Relaxed structures from a DFT study of the reaction O-H* + O-Y(OH)2* → (O)2Y(OH)* + H2O (condensation; following O-H* + YCp3 → O-Y(C5H5)2* + CpH and then O-Y(C5H5)2* + H2O → O-Y(C5H5)(OH)* + CpH and then O-Y(C5H5)(OH)* + H2O → O-Y(OH)2* + CpH; the grafted Y is bonded to one O and two OH of the surface) on hydroxylated α-Al2O3(0001), with 15.3 bridging OH per nm²

They can include metastable forms, forms that only their symmetry keeps from distorting, and reference structures, such as a clean host or a free molecule. Many lattices were held, and may come from another functional. Learned potentials proposed many of the starting structures, and made any amorphous part.

A slab (49 Al, 20 H, 85 O and 1 Y atoms), relaxed in r2SCAN+rVV10 with the first 35 atoms held:
155
Lattice="12.5758 0 0 -6.2879 10.891 0 0 0 22.5" pbc="T T F"
Al 0.001 0 6
Al 8.085 1.556 6
Al 3.594 3.112 6
Al -0.897 4.668 6
Al 7.187 6.224 6
Al 2.696 7.78 6
Al -1.796 9.335 6
O 11.002 0.59 6.137
O 1.299 1.069 6.137
O 3.871 1.453 6.137
O 6.511 2.146 6.137
O 9.383 2.625 6.137
O -0.621 3.009 6.137
O 2.019 3.702 6.137
O 4.892 4.181 6.137
O 7.464 4.565 6.137
O -2.472 5.258 6.137
O 0.401 5.737 6.137
O 2.972 6.121 6.137
O 5.612 6.814 6.137
O -4.091 7.293 6.137
O -1.519 7.677 6.137
O 1.121 8.369 6.137
O 3.994 8.848 6.137
O 6.565 9.233 6.137
O -3.37 9.925 6.137
O -0.498 10.404 6.137
O 2.074 10.788 6.137
Al 5.39 1.038 7.002
Al 0.899 2.594 7.002
Al 8.984 4.149 7.002
Al 4.492 5.705 7.002
Al 0.001 7.261 7.002
Al -4.49 8.817 7.002
Al 3.594 10.373 7.002
Al 2.696 0.518 7.28
Al 10.782 2.074 7.277
Al 6.288 3.632 7.278
Al 1.798 5.187 7.279
Al -2.694 6.743 7.278
Al 5.39 8.298 7.282
Al 0.899 9.852 7.278
O 4.278 0.065 8.276
O 6.788 0.559 8.278
O 9.598 0.931 8.276
O -0.212 1.619 8.275
O 2.301 2.114 8.277
O 5.108 2.487 8.277
O 7.868 3.18 8.278
O 10.38 3.672 8.273
O 0.619 4.043 8.275
O 3.38 4.736 8.275
O 5.89 5.227 8.277
O 8.701 5.601 8.277
O -1.116 6.288 8.277
O 1.397 6.781 8.279
O 4.206 7.154 8.282
O 6.972 7.849 8.28
O -3.093 8.338 8.278
O -0.287 8.71 8.278
O 2.479 9.402 8.282
O 4.991 9.893 8.278
O -4.772 10.267 8.279
Al 0.004 0 9.15
Al 8.086 1.558 9.142
Al 3.596 3.117 9.143
Al -0.895 4.663 9.144
Al 7.187 6.227 9.148
Al -1.801 9.336 9.148
Al 2.694 7.774 9.162
Al 5.393 1.032 9.603
Al 0.916 2.59 9.608
Al 8.983 4.156 9.601
Al 4.485 5.706 9.613
Al -0.004 7.26 9.605
Al -4.489 8.824 9.616
Al 3.589 10.365 9.605
O 9.201 2.519 10.446
O -0.625 3.214 10.437
O 8.357 0.129 10.465
O 11.182 0.471 10.459
O 1.113 0.962 10.471
O 3.882 1.647 10.461
O 6.698 2.039 10.467
O 2.226 3.594 10.458
O 4.712 4.069 10.459
O 7.472 4.801 10.458
O -2.289 5.132 10.476
O 0.198 5.629 10.455
O 2.971 6.33 10.479
O 5.797 6.707 10.461
O 8.303 7.188 10.467
O -1.523 7.882 10.466
O 1.304 8.262 10.454
O 3.799 8.739 10.468
O 6.563 9.455 10.468
O -3.186 9.811 10.476
O -0.682 10.292 10.46
Al 10.771 2.063 11.358
Al 6.306 3.662 11.388
Al 1.771 5.182 11.401
Al -2.695 6.718 11.388
Al 5.379 8.297 11.394
Al 0.9 9.855 11.368
Al 2.698 0.534 11.464
Al 12.559 0.006 11.713
Al 8.078 1.595 11.7
Al 3.642 3.043 11.686
Al -0.869 4.645 11.708
Al 7.159 6.257 11.712
Al 2.66 7.788 11.743
Al -1.816 9.312 11.702
H 0.322 2.175 12.387
O 6.9 0.503 12.619
O 9.603 1.102 12.563
O -0.403 1.56 12.595
O 2.522 2 12.649
O 5.176 2.773 12.62
O 7.695 3.118 12.599
O -2.026 3.539 12.609
O 0.622 4.234 12.592
O 6.021 5.144 12.58
O 8.679 5.791 12.622
O -1.299 6.177 12.618
O 1.586 6.638 12.62
O 4.211 7.326 12.564
O 6.764 7.778 12.624
O -2.936 8.189 12.609
H 7.5 8.416 12.647
O -0.252 8.891 12.554
O 2.257 9.346 12.612
O 5.133 9.788 12.607
H 3.025 9.945 12.638
O -4.78 10.449 12.602
H 4.847 0.424 12.75
H 8.449 3.729 12.658
O 3.224 4.6 12.651
H 3.978 5.225 12.7
H 0.662 6.918 12.713
O -2.235 10.782 12.657
H 5.604 1.945 12.862
H 7.307 0.205 13.439
H -1.587 3.211 13.401
H 6.315 4.768 13.414
H -1.686 5.886 13.448
H 5.519 9.505 13.441
H 9.746 1.407 13.461
H 8.653 6.257 13.462
H 4.344 7.551 13.485
H -2.531 8.012 13.461
H -0.101 9.141 13.466
H -4.6 10.82 13.47
Y 1.847 3.422 14.054
O 1.179 3.055 15.971
H 0.877 2.847 16.851

A slab (49 Al, 20 H, 85 O and 1 Y atoms), relaxed in r2SCAN+rVV10 with the first 35 atoms held:
155
Lattice="12.5758 0 0 -6.2879 10.891 0 0 0 22.5" pbc="T T F"
Al 0.001 0 6
Al 8.085 1.556 6
Al 3.594 3.112 6
Al -0.897 4.668 6
Al 7.187 6.224 6
Al 2.696 7.78 6
Al -1.796 9.335 6
O 11.002 0.59 6.137
O 1.299 1.069 6.137
O 3.871 1.453 6.137
O 6.511 2.146 6.137
O 9.383 2.625 6.137
O -0.621 3.009 6.137
O 2.019 3.702 6.137
O 4.892 4.181 6.137
O 7.464 4.565 6.137
O -2.472 5.258 6.137
O 0.401 5.737 6.137
O 2.972 6.121 6.137
O 5.612 6.814 6.137
O -4.091 7.293 6.137
O -1.519 7.677 6.137
O 1.121 8.369 6.137
O 3.994 8.848 6.137
O 6.565 9.233 6.137
O -3.37 9.925 6.137
O -0.498 10.404 6.137
O 2.074 10.788 6.137
Al 5.39 1.038 7.002
Al 0.899 2.594 7.002
Al 8.984 4.149 7.002
Al 4.492 5.705 7.002
Al 0.001 7.261 7.002
Al -4.49 8.817 7.002
Al 3.594 10.373 7.002
Al 2.696 0.518 7.28
Al 10.781 2.073 7.277
Al 6.289 3.631 7.277
Al 1.797 5.187 7.279
Al -2.694 6.744 7.278
Al 5.39 8.298 7.282
Al 0.899 9.853 7.278
O 4.277 0.067 8.276
O 6.79 0.558 8.273
O 9.601 0.931 8.275
O -0.212 1.62 8.276
O 2.297 2.116 8.277
O 5.109 2.488 8.276
O 7.87 3.18 8.278
O 10.379 3.673 8.274
O 0.617 4.044 8.276
O 3.38 4.734 8.277
O 5.891 5.225 8.279
O 8.699 5.601 8.278
O -1.119 6.29 8.275
O 1.397 6.779 8.279
O 4.206 7.151 8.283
O 6.971 7.849 8.281
O -3.094 8.339 8.279
O -0.286 8.709 8.277
O 2.482 9.399 8.279
O 4.993 9.892 8.278
O -4.772 10.268 8.28
Al 8.088 1.553 9.144
Al 3.595 3.112 9.141
Al -0.899 4.667 9.141
Al 7.187 6.228 9.145
Al 0.005 0.001 9.151
Al 2.693 7.774 9.16
Al -1.799 9.338 9.152
Al 5.393 1.032 9.606
Al 0.909 2.594 9.606
Al 8.981 4.152 9.602
Al 4.484 5.701 9.612
Al -0.006 7.267 9.605
Al -4.485 8.828 9.617
Al 3.593 10.361 9.604
O -0.634 3.217 10.437
O 8.368 0.12 10.456
O 11.186 0.469 10.461
O 1.112 0.967 10.473
O 3.872 1.664 10.45
O 6.708 2.031 10.454
O 9.195 2.518 10.454
O 2.216 3.605 10.462
O 4.712 4.068 10.468
O 7.471 4.793 10.465
O -2.298 5.141 10.475
O 0.187 5.635 10.451
O 2.969 6.322 10.482
O 5.796 6.699 10.464
O 8.299 7.19 10.467
O -1.521 7.891 10.468
O 1.308 8.258 10.454
O 3.807 8.732 10.465
O 6.566 9.455 10.47
O -3.183 9.818 10.478
O -0.673 10.293 10.454
Al 10.765 2.063 11.358
Al 6.309 3.631 11.377
Al 1.748 5.19 11.398
Al -2.696 6.739 11.387
Al 5.384 8.293 11.391
Al 0.913 9.85 11.377
Al 2.702 0.541 11.466
Al 12.561 0.006 11.715
Al 8.067 1.571 11.712
Al 3.613 3.065 11.683
Al -0.892 4.654 11.701
Al 7.154 6.244 11.706
Al 2.67 7.775 11.738
Al -1.8 9.349 11.71
H 0.329 2.169 12.363
O 5.169 2.636 12.519
O 6.96 0.439 12.615
O 9.614 1.1 12.559
O -0.398 1.566 12.597
O 7.678 3.096 12.622
O -2.044 3.543 12.606
O 0.597 4.248 12.583
O 6.039 5.106 12.605
O 8.672 5.814 12.637
O -1.315 6.182 12.62
O 1.585 6.636 12.618
O 4.221 7.304 12.564
O 6.764 7.768 12.624
O -2.923 8.218 12.617
H 7.504 8.401 12.646
O -0.249 8.88 12.564
O 2.284 9.318 12.615
O 5.141 9.78 12.612
H 3.05 9.919 12.635
O -4.775 10.453 12.603
O -2.201 10.845 12.629
H 4.813 0.596 12.68
O 2.505 2.017 12.655
H 8.444 3.695 12.671
O 3.211 4.595 12.685
H 3.936 5.252 12.729
H 0.668 6.94 12.721
H 7.399 0.128 13.413
H 5.403 2.709 13.442
H -1.611 3.219 13.402
H 6.458 4.804 13.415
H -1.716 5.88 13.44
H 8.638 6.334 13.446
H -2.48 8.014 13.445
H 5.537 9.492 13.439
H 9.758 1.385 13.462
H 4.34 7.559 13.48
H -0.12 9.211 13.455
H -4.589 10.818 13.472
Y 1.784 3.422 14.052
O 1.183 3.101 16.002
H 0.902 2.907 16.893

A slab (49 Al, 20 H, 85 O and 1 Y atoms), relaxed in r2SCAN+rVV10 with the first 35 atoms held:
155
Lattice="12.5758 0 0 -6.2879 10.891 0 0 0 22.5" pbc="T T F"
Al 0.001 0 6
Al 8.085 1.556 6
Al 3.594 3.112 6
Al -0.897 4.668 6
Al 7.187 6.224 6
Al 2.696 7.78 6
Al -1.796 9.335 6
O 11.002 0.59 6.137
O 1.299 1.069 6.137
O 3.871 1.453 6.137
O 6.511 2.146 6.137
O 9.383 2.625 6.137
O -0.621 3.009 6.137
O 2.019 3.702 6.137
O 4.892 4.181 6.137
O 7.464 4.565 6.137
O -2.472 5.258 6.137
O 0.401 5.737 6.137
O 2.972 6.121 6.137
O 5.612 6.814 6.137
O -4.091 7.293 6.137
O -1.519 7.677 6.137
O 1.121 8.369 6.137
O 3.994 8.848 6.137
O 6.565 9.233 6.137
O -3.37 9.925 6.137
O -0.498 10.404 6.137
O 2.074 10.788 6.137
Al 5.39 1.038 7.002
Al 0.899 2.594 7.002
Al 8.984 4.149 7.002
Al 4.492 5.705 7.002
Al 0.001 7.261 7.002
Al -4.49 8.817 7.002
Al 3.594 10.373 7.002
Al 2.696 0.518 7.28
Al 10.782 2.074 7.278
Al 6.288 3.633 7.278
Al 1.798 5.187 7.279
Al -2.694 6.743 7.278
Al 5.39 8.298 7.282
Al 0.899 9.852 7.278
O 4.278 0.065 8.276
O 6.788 0.559 8.278
O 9.597 0.931 8.276
O -0.212 1.619 8.275
O 2.301 2.114 8.277
O 5.108 2.486 8.277
O 7.868 3.181 8.278
O 10.38 3.672 8.273
O 0.619 4.043 8.276
O 3.38 4.736 8.275
O 5.89 5.227 8.277
O 8.701 5.601 8.277
O -1.116 6.288 8.277
O 1.397 6.781 8.279
O 4.206 7.155 8.282
O 6.972 7.849 8.28
O -3.093 8.338 8.278
O -0.287 8.71 8.278
O 2.479 9.402 8.281
O 4.991 9.893 8.278
O -4.772 10.267 8.279
Al 0.004 0 9.15
Al 8.086 1.558 9.142
Al 3.596 3.117 9.143
Al -0.896 4.663 9.144
Al 7.187 6.227 9.148
Al -1.802 9.336 9.148
Al 2.694 7.775 9.162
Al 5.393 1.032 9.603
Al 0.916 2.591 9.608
Al 8.983 4.156 9.601
Al 4.485 5.706 9.613
Al -0.004 7.26 9.605
Al -4.489 8.824 9.616
Al 3.589 10.365 9.605
O 9.201 2.519 10.446
O -0.626 3.214 10.438
O 8.357 0.129 10.465
O 11.182 0.471 10.46
O 1.113 0.962 10.471
O 3.882 1.647 10.461
O 6.698 2.039 10.467
O 2.226 3.595 10.458
O 4.712 4.069 10.459
O 7.472 4.802 10.459
O -2.289 5.133 10.476
O 0.198 5.629 10.455
O 2.97 6.33 10.478
O 5.797 6.707 10.461
O 8.303 7.189 10.467
O -1.523 7.882 10.466
O 1.304 8.262 10.454
O 3.799 8.739 10.468
O 6.563 9.455 10.468
O -3.186 9.811 10.476
O -0.682 10.293 10.461
Al 10.771 2.064 11.359
Al 6.306 3.662 11.388
Al 1.771 5.182 11.401
Al -2.694 6.718 11.388
Al 5.379 8.297 11.394
Al 0.9 9.855 11.368
Al 2.698 0.534 11.465
Al 12.559 0.006 11.713
Al 8.078 1.595 11.7
Al 3.643 3.043 11.686
Al -0.868 4.645 11.708
Al 7.159 6.257 11.712
Al 2.66 7.788 11.742
Al -1.816 9.313 11.702
H 0.323 2.174 12.391
O 6.9 0.503 12.619
O 9.602 1.103 12.563
O -0.403 1.56 12.596
O 2.523 2.001 12.65
O 5.176 2.773 12.619
O 7.695 3.118 12.599
O -2.027 3.54 12.609
O 0.622 4.234 12.593
O 3.225 4.601 12.649
O 6.021 5.144 12.58
O 8.679 5.792 12.623
O -1.299 6.177 12.618
O 1.587 6.638 12.62
O 4.211 7.325 12.563
O 6.764 7.779 12.624
O -2.935 8.19 12.61
H 7.499 8.417 12.646
O -0.252 8.891 12.554
O 2.257 9.345 12.612
O 5.133 9.788 12.607
H 3.025 9.944 12.638
O -4.781 10.448 12.602
H 8.449 3.728 12.658
H 3.979 5.226 12.697
H 0.662 6.917 12.713
O -2.236 10.782 12.657
H 4.843 0.427 12.754
H 5.606 1.945 12.861
H 7.307 0.205 13.44
H -1.59 3.213 13.402
H 6.314 4.77 13.415
H -1.687 5.886 13.448
H 5.518 9.503 13.44
H 9.744 1.406 13.461
H 8.652 6.264 13.46
H 4.342 7.551 13.485
H -2.526 8.011 13.46
H -0.1 9.14 13.467
H -4.6 10.816 13.471
Y 1.853 3.426 14.054
O 1.217 3.07 15.985
H 0.929 2.867 16.871

A slab (49 Al, 20 H, 85 O and 1 Y atoms), relaxed in r2SCAN+rVV10 with the first 35 atoms held:
155
Lattice="12.5758 0 0 -6.2879 10.891 0 0 0 22.5" pbc="T T F"
Al 0.001 0 6
Al 8.085 1.556 6
Al 3.594 3.112 6
Al -0.897 4.668 6
Al 7.187 6.224 6
Al 2.696 7.78 6
Al -1.796 9.335 6
O 11.002 0.59 6.137
O 1.299 1.069 6.137
O 3.871 1.453 6.137
O 6.511 2.146 6.137
O 9.383 2.625 6.137
O -0.621 3.009 6.137
O 2.019 3.702 6.137
O 4.892 4.181 6.137
O 7.464 4.565 6.137
O -2.472 5.258 6.137
O 0.401 5.737 6.137
O 2.972 6.121 6.137
O 5.612 6.814 6.137
O -4.091 7.293 6.137
O -1.519 7.677 6.137
O 1.121 8.369 6.137
O 3.994 8.848 6.137
O 6.565 9.233 6.137
O -3.37 9.925 6.137
O -0.498 10.404 6.137
O 2.074 10.788 6.137
Al 5.39 1.038 7.002
Al 0.899 2.594 7.002
Al 8.984 4.149 7.002
Al 4.492 5.705 7.002
Al 0.001 7.261 7.002
Al -4.49 8.817 7.002
Al 3.594 10.373 7.002
Al 2.693 0.521 7.278
Al 10.782 2.075 7.282
Al 6.288 3.63 7.278
Al 1.796 5.188 7.282
Al -2.693 6.74 7.276
Al 5.389 8.3 7.277
Al 0.901 9.854 7.276
O 4.275 0.066 8.283
O 6.786 0.557 8.278
O 9.598 0.936 8.275
O -0.212 1.626 8.279
O 2.297 2.116 8.278
O 5.102 2.484 8.281
O 7.87 3.175 8.283
O 10.381 3.673 8.279
O 0.617 4.047 8.282
O 3.374 4.736 8.279
O 5.889 5.222 8.272
O 8.699 5.596 8.278
O -1.117 6.293 8.277
O 1.4 6.79 8.272
O 4.21 7.154 8.276
O 6.974 7.843 8.278
O -3.093 8.334 8.277
O -0.284 8.714 8.275
O 2.483 9.405 8.277
O 4.996 9.895 8.269
O -4.772 10.266 8.277
Al 8.089 1.552 9.149
Al 3.583 3.115 9.147
Al 7.183 6.214 9.14
Al -1.795 9.33 9.141
Al 0.001 0.004 9.151
Al -0.893 4.672 9.159
Al 2.698 7.779 9.153
Al 5.383 1.036 9.604
Al 0.893 2.608 9.628
Al 8.99 4.141 9.607
Al 4.477 5.711 9.609
Al 0.011 7.269 9.602
Al -4.497 8.811 9.598
Al 3.6 10.376 9.602
O 11.188 0.473 10.446
O 4.706 4.069 10.442
O 5.808 6.695 10.449
O 8.368 0.135 10.454
O 1.122 0.964 10.464
O 3.86 1.672 10.475
O 6.691 2.03 10.46
O 9.2 2.531 10.491
O -0.63 3.237 10.468
O 2.204 3.589 10.49
O 7.463 4.775 10.465
O -2.291 5.138 10.475
O 0.213 5.663 10.454
O 2.974 6.355 10.467
O 8.3 7.173 10.46
O -1.516 7.901 10.465
O 1.311 8.282 10.451
O 3.827 8.746 10.45
O 6.575 9.454 10.457
O -3.181 9.802 10.453
O -0.683 10.295 10.472
Al 2.691 0.496 11.349
Al -2.704 6.726 11.349
Al 10.801 2.058 11.426
Al 6.262 3.616 11.366
Al 5.42 8.292 11.387
Al 0.922 9.86 11.362
Al 1.795 5.243 11.496
Al 12.543 0.017 11.726
Al 8.057 1.588 11.716
Al 3.574 3.161 11.701
Al -0.838 4.71 11.722
Al 7.153 6.221 11.701
Al 2.739 7.825 11.716
Al -1.818 9.342 11.703
O 4.272 7.316 12.533
O -4.749 10.454 12.55
O 6.928 0.433 12.597
H 4.847 0.582 12.611
O 9.567 1.133 12.592
O -0.472 1.473 12.605
O 5.095 2.637 12.55
O 7.602 3.091 12.637
H 8.22 3.834 12.64
O 0.65 4.395 12.604
O 3.205 4.654 12.623
O 6.018 5.102 12.581
O 8.687 5.696 12.596
O -1.408 6.208 12.617
O 6.805 7.742 12.617
O -2.969 8.216 12.585
H 7.565 8.35 12.62
O -0.279 8.841 12.605
O 2.289 9.354 12.594
O 5.15 9.745 12.59
H 3.025 9.99 12.635
O -2.211 10.874 12.613
O 2.498 2.01 12.719
O -1.866 3.553 12.736
H 3.937 5.29 12.686
O 1.682 6.743 12.654
H -0.775 6.93 12.697
H 0.873 7.206 12.875
H 9.92 4.061 12.954
H 7.36 0.162 13.413
H 3.073 1.599 13.383
H 6.347 4.848 13.447
H -2.613 7.958 13.44
H 9.782 1.436 13.475
H 5.271 2.915 13.45
H 8.797 6.106 13.459
H 4.379 7.504 13.466
H -0.165 9.249 13.468
H 5.49 9.492 13.452
H -4.549 10.587 13.478
Y 0.596 2.737 13.835
O 1.161 1.986 15.7
H 1.459 1.808 16.589

A slab (49 Al, 20 H, 85 O and 1 Y atoms), relaxed in r2SCAN+rVV10 with the first 35 atoms held:
155
Lattice="12.5758 0 0 -6.2879 10.891 0 0 0 22.5" pbc="T T F"
Al 0.001 0 6
Al 8.085 1.556 6
Al 3.594 3.112 6
Al -0.897 4.668 6
Al 7.187 6.224 6
Al 2.696 7.78 6
Al -1.796 9.335 6
O 11.002 0.59 6.137
O 1.299 1.069 6.137
O 3.871 1.453 6.137
O 6.511 2.146 6.137
O 9.383 2.625 6.137
O -0.621 3.009 6.137
O 2.019 3.702 6.137
O 4.892 4.181 6.137
O 7.464 4.565 6.137
O -2.472 5.258 6.137
O 0.401 5.737 6.137
O 2.972 6.121 6.137
O 5.612 6.814 6.137
O -4.091 7.293 6.137
O -1.519 7.677 6.137
O 1.121 8.369 6.137
O 3.994 8.848 6.137
O 6.565 9.233 6.137
O -3.37 9.925 6.137
O -0.498 10.404 6.137
O 2.074 10.788 6.137
Al 5.39 1.038 7.002
Al 0.899 2.594 7.002
Al 8.984 4.149 7.002
Al 4.492 5.705 7.002
Al 0.001 7.261 7.002
Al -4.49 8.817 7.002
Al 3.594 10.373 7.002
Al 2.693 0.522 7.278
Al 10.782 2.074 7.28
Al 6.289 3.631 7.278
Al 1.796 5.189 7.282
Al -2.693 6.74 7.276
Al 5.387 8.299 7.279
Al 0.902 9.853 7.278
O 4.273 0.069 8.282
O 6.789 0.56 8.275
O 9.603 0.93 8.271
O -0.211 1.623 8.277
O 2.299 2.117 8.28
O 5.106 2.486 8.279
O 7.872 3.177 8.279
O 10.38 3.676 8.273
O 0.62 4.045 8.282
O 3.375 4.733 8.282
O 5.889 5.224 8.272
O 8.698 5.602 8.275
O -1.12 6.294 8.277
O 1.395 6.783 8.274
O 4.206 7.152 8.279
O 6.972 7.846 8.279
O -3.095 8.339 8.281
O -0.288 8.711 8.276
O 2.483 9.4 8.276
O 4.997 9.889 8.273
O -4.773 10.267 8.283
Al 8.098 1.552 9.148
Al 3.589 3.114 9.149
Al -0.895 4.672 9.15
Al 7.184 6.218 9.135
Al -1.793 9.334 9.138
Al -0.003 0.004 9.154
Al 2.691 7.774 9.161
Al 5.399 1.043 9.597
Al 0.893 2.611 9.624
Al 8.993 4.139 9.605
Al 4.47 5.711 9.613
Al 0 7.26 9.612
Al -4.498 8.816 9.598
Al 3.599 10.365 9.605
O 8.367 0.124 10.449
O 11.198 0.459 10.446
O -0.647 3.23 10.442
O 1.303 8.276 10.443
O 1.129 0.973 10.467
O 3.879 1.684 10.467
O 6.705 2.032 10.456
O 9.206 2.511 10.463
O 2.211 3.58 10.503
O 4.723 4.077 10.451
O 7.472 4.787 10.456
O -2.302 5.154 10.467
O 0.19 5.642 10.456
O 2.96 6.339 10.473
O 5.797 6.696 10.456
O 8.294 7.193 10.471
O -1.53 7.9 10.48
O 3.811 8.737 10.461
O 6.58 9.447 10.477
O -3.184 9.811 10.471
O -0.679 10.298 10.45
Al 2.707 0.526 11.327
Al 10.801 2.046 11.412
Al 6.313 3.62 11.372
Al -2.71 6.733 11.373
Al 5.385 8.289 11.389
Al 0.921 9.857 11.367
Al 1.761 5.204 11.493
Al 12.566 0.011 11.734
Al 8.076 1.576 11.714
Al 3.626 3.18 11.707
Al -0.898 4.673 11.704
Al 7.139 6.211 11.69
Al 2.673 7.79 11.733
Al -1.782 9.354 11.696
O 5.156 2.653 12.546
O 4.12 0.008 12.597
O 6.935 0.448 12.591
H 4.921 0.57 12.579
O 9.59 1.082 12.567
O -0.45 1.498 12.585
O 7.682 3.101 12.617
O -2.056 3.563 12.604
H 8.459 3.687 12.639
O 0.589 4.305 12.591
O 3.179 4.646 12.644
O 6.044 5.086 12.602
O 8.673 5.821 12.616
O -1.339 6.229 12.604
O 1.57 6.698 12.618
O 4.223 7.307 12.552
O 6.759 7.72 12.637
H 7.581 8.225 12.601
O -2.985 8.3 12.635
O -0.26 8.893 12.569
O 2.282 9.338 12.603
O 5.171 9.744 12.606
H 3.03 9.961 12.622
O -4.721 10.61 12.642
H 3.875 5.321 12.722
H 0.654 6.998 12.712
O 2.615 2.021 12.75
H -4.303 9.785 12.914
H 3.213 1.447 13.263
H 7.344 0.164 13.414
H 5.327 2.934 13.445
H 6.478 4.796 13.41
H 9.826 1.302 13.47
H -1.884 3.39 13.543
H -1.654 5.941 13.464
H 8.641 6.262 13.469
H 4.328 7.528 13.478
H -2.557 8.065 13.464
H -0.094 9.194 13.463
H 5.527 9.472 13.456
Y 0.701 2.679 13.813
O -0.707 3.047 15.334
H -1.167 3.158 16.162

A slab (49 Al, 20 H, 85 O and 1 Y atoms), relaxed in r2SCAN+rVV10 with the first 35 atoms held:
155
Lattice="12.5758 0 0 -6.2879 10.891 0 0 0 22.5" pbc="T T F"
Al 0.001 0 6
Al 8.085 1.556 6
Al 3.594 3.112 6
Al -0.897 4.668 6
Al 7.187 6.224 6
Al 2.696 7.78 6
Al -1.796 9.335 6
O 11.002 0.59 6.137
O 1.299 1.069 6.137
O 3.871 1.453 6.137
O 6.511 2.146 6.137
O 9.383 2.625 6.137
O -0.621 3.009 6.137
O 2.019 3.702 6.137
O 4.892 4.181 6.137
O 7.464 4.565 6.137
O -2.472 5.258 6.137
O 0.401 5.737 6.137
O 2.972 6.121 6.137
O 5.612 6.814 6.137
O -4.091 7.293 6.137
O -1.519 7.677 6.137
O 1.121 8.369 6.137
O 3.994 8.848 6.137
O 6.565 9.233 6.137
O -3.37 9.925 6.137
O -0.498 10.404 6.137
O 2.074 10.788 6.137
Al 5.39 1.038 7.002
Al 0.899 2.594 7.002
Al 8.984 4.149 7.002
Al 4.492 5.705 7.002
Al 0.001 7.261 7.002
Al -4.49 8.817 7.002
Al 3.594 10.373 7.002
Al 2.694 0.519 7.279
Al 10.78 2.074 7.279
Al 6.291 3.631 7.278
Al 1.797 5.188 7.279
Al -2.694 6.742 7.277
Al 5.39 8.298 7.281
Al 0.901 9.854 7.278
O 4.275 0.069 8.28
O 6.788 0.558 8.276
O 9.601 0.93 8.276
O -0.213 1.62 8.276
O 2.297 2.118 8.282
O 5.109 2.489 8.281
O 7.868 3.177 8.278
O 10.377 3.67 8.272
O 0.618 4.043 8.28
O 3.379 4.731 8.281
O 5.889 5.224 8.28
O 8.699 5.599 8.276
O -1.119 6.292 8.27
O 1.401 6.784 8.275
O 4.209 7.153 8.281
O 6.97 7.846 8.28
O -3.095 8.34 8.276
O -0.286 8.713 8.275
O 2.482 9.401 8.278
O 4.992 9.892 8.277
O -4.773 10.268 8.278
Al 8.09 1.552 9.148
Al 3.599 3.11 9.148
Al -0.908 4.667 9.147
Al -1.799 9.335 9.149
Al -6.287 10.889 9.149
Al 7.19 6.222 9.151
Al 2.697 7.782 9.164
Al 5.393 1.034 9.606
Al 0.895 2.597 9.61
Al 8.982 4.148 9.608
Al 4.495 5.706 9.606
Al -0.008 7.274 9.594
Al -4.495 8.816 9.608
Al 3.593 10.364 9.61
O -0.633 3.224 10.44
O 0.187 5.637 10.423
O 8.362 0.117 10.457
O 11.19 0.475 10.462
O 1.118 0.971 10.466
O 3.869 1.677 10.46
O 6.699 2.03 10.461
O 9.194 2.515 10.459
O 2.217 3.599 10.486
O 4.705 4.078 10.481
O 7.464 4.788 10.46
O -2.288 5.137 10.467
O 2.976 6.323 10.464
O 5.799 6.699 10.468
O 8.3 7.184 10.462
O -1.525 7.9 10.456
O 1.308 8.255 10.451
O 3.803 8.734 10.469
O 6.567 9.46 10.462
O -3.187 9.813 10.465
O -0.684 10.295 10.462
Al 1.73 5.214 11.31
Al 2.697 0.513 11.38
Al 10.778 2.072 11.378
Al 6.306 3.625 11.38
Al -2.688 6.728 11.381
Al 5.387 8.299 11.385
Al 0.909 9.84 11.376
Al 12.556 0.029 11.718
Al 8.065 1.566 11.716
Al 3.593 3.114 11.715
Al -0.891 4.662 11.73
Al 7.169 6.247 11.719
Al -1.816 9.347 11.716
Al 2.65 7.755 11.761
O 5.142 2.634 12.549
O 6.944 0.43 12.604
H 4.846 0.582 12.63
O 9.607 1.094 12.557
O -0.422 1.554 12.616
O 2.487 2.001 12.649
H 0.3 2.21 12.638
O 7.671 3.092 12.621
O -2.045 3.551 12.606
H 8.435 3.697 12.645
O 0.626 4.229 12.577
O 6.05 5.105 12.612
O 8.71 5.767 12.566
O -1.3 6.213 12.615
O 1.592 6.62 12.614
H -0.555 6.845 12.579
O 4.234 7.319 12.572
O 6.77 7.769 12.623
O -2.939 8.215 12.603
H 7.528 8.379 12.643
O -0.271 8.867 12.554
O 2.271 9.31 12.626
O 5.15 9.782 12.61
H 3.033 9.916 12.638
O -4.764 10.45 12.569
O -2.21 10.874 12.62
H 4.029 5.238 12.685
O 3.278 4.609 12.751
H 7.356 0.131 13.42
H 2.963 1.635 13.402
H -1.635 3.263 13.427
H 6.464 4.812 13.428
H -2.542 7.932 13.431
H 5.559 9.492 13.43
H 9.78 1.353 13.463
H 5.326 2.866 13.46
H 8.873 6.033 13.471
H 4.384 7.623 13.469
H -0.086 9.108 13.462
H -4.619 10.741 13.47
Y 1.583 5.205 14.147
O 1.296 5.299 16.202
H 1.104 5.344 17.135
